Simulation summary

## orthorhombic Zr2CoPd3Ge3 (space group Amm2)
HSE12s results
V/N: 16.0 Å³/atom

## In6GaTe4Se3 (space group Cm), neutral In vacancy (site 5 of 6), 42-atom cell
optB88-vdW results
density of electronic states g(E) within roughly 0.4 eV on either side of the Fermi level: 0.361 states/eV per atom

## Ba3Cu2O5, (010) film, about 8 Å thick (on the ordered crystal's own axes), with Sr for the outermost Ba
HSEsol results
calculated band-gap energy: 1.11 eV

## tetragonal Pd5AgSi (space group P4/mmm), Au-on-Pd substitution (Au_{Pd}) (12-fold site), 1 in 20
r2SCAN meta-GGA results
density of electronic states g(E) within roughly 0.4 eV on either side of the Fermi level: 0.424 states/eV per atom